First-principles data

Formula & Case & Functional & Remark & Result \\
\hline
the reaction CH2C* → CHC* + H* on Mo(110) & - & r2SCAN+rVV10//rev-vdW-DF2 & the same calculation in rev-vdW-DF2 missed its lab check; the saddle is mainly another motion than the bond's breaking & activation barrier from the adsorbed reactant 0.08 eV \\
the reaction Al(CH3CH(CH2)CH3)(EtCp)* → Al(EtCp)* + CH3CH(CH2)CH3* on Al/Co-terminated CoAl(110) & - & r2SCAN+rVV10//rev-vdW-DF2 & the same calculation in rev-vdW-DF2 missed its lab check; the program warned about an electronic state; the slab's lower magnetic state isn't used & activation barrier from the adsorbed reactant 0.89 eV \\
reaction Ti(C6H6)* → Ti(cyclo[CCHCHCHCHCH])* + H* on Al-terminated Al3Ti(110) & - & rev-vdW-DF2 & this method missed its lab check & activation barrier from the adsorbed reactant 1.77 eV \\
MoOCl₂(ads) → MoOCl(ads) + Cl(ads) on Si-terminated Mo₅Si₃(110) & - & RPBE//rev-vdW-DF2 & the barrier may be too low, as DFT didn't follow the whole path; the saddle is mainly another motion than the bond's breaking & activation barrier from the adsorbed reactant 0.48 eV \\
CH₃O(ads) → CH₃(ads) + O(ads) on Si-terminated Mo₃Si(110) & - & optB88-vdW//rev-vdW-DF2 & the same calculation in rev-vdW-DF2 missed its lab check & activation barrier from the adsorbed reactant 1.59 eV \\
reaction Rh(acac)(CO)2* → Rh(acac)(CO)* + CO* on Rh(111) precovered with 5.1 O per nm² & 1.57 nm² cell, acac: acetylacetonate & rev-vdW-DF2 & this method missed its lab check on clean surfaces' barriers & activation barrier from the adsorbed reactant 0.48 eV; energy of the transition state relative to the gas-phase reactant -2.07 eV; energy of the transition state less that on the clean surface, both relative to the gas 0.97 eV \\
reaction Ni(tmeda)Cl2* → Ni(CH3N(CH3)CH2CHN(CH3)CH3)Cl2* + H* on Al/Ni-terminated NiAl(110) precovered with 12.2 Al per nm² & 1.64 nm² cell, tmeda: tetramethylethylenediamine & RPBE//rev-vdW-DF2 & an adsorbed state may be short-lived; it may split as it lands; the surface itself rearranges; only an estimate, as no saddle converged; may be bound too weakly, as this method favours another spin & activation barrier from the adsorbed reactant 1.16 eV \\
the reaction SiH2Cl* → SiH2* + Cl* on Si/Ti-terminated C54-TiSi2(131) (axes a < b < c) & - & RPBE//rev-vdW-DF2 & - & activation barrier from the adsorbed reactant 0.25 eV \\